| Compound | Theory | Computed Kane energy of the transition across the least direct gap [eV] |
|---|---|---|
| baddeleyite (ZrO2) | r²SCAN | 0.54 |